adsorbed SiBr$_{4}$ on bare Mo(110), coverage 0.89 per nm², reacted: split into SiBr (on Mo) and 3 × Br (on Mo), 3 Br-Si bonds opened by r²SCAN+rVV10 → nonlocal dispersion term of the adsorption energy -0.80 eV
N/rutile-SnO$_{2}$(110) (clean surface), coverage of 0.78 nm⁻² by r²SCAN+rVV10 (remark: the gap nearly closes, so it's sensitive to the cell and method; at best metastable, as a reacted form is lower in r2SCAN+rVV10) → nonlocal dispersion term of the adsorption energy -0.10 eV, zero-point energy change on adsorption 0.07 eV, highest harmonic wavenumber of the adsorbate 1164 cm-1
H$_{2}$S on the wurtzite ZnO (10$\bar{1}$0) surface, bare, coverage 0.75 per nm², reacted: split into SH (on Zn) and H (on O), 1 S-H bond opened by r²SCAN+rVV10 → nonlocal dispersion term of the adsorption energy -0.16 eV
Br2 adsorbed on bare Rh(111), coverage 1.01 per nm², reacted: split into 2 × Br (on Rh), 1 Br-Br bond opened by r²SCAN+rVV10 → nonlocal dispersion term of the adsorption energy -0.46 eV